Calculated properties

Al4 O8 Sn1 Zn1 [C2/m, no. 12]; SevenNet-l3i5 (machine-learned potential); compression modulus: 168 GPa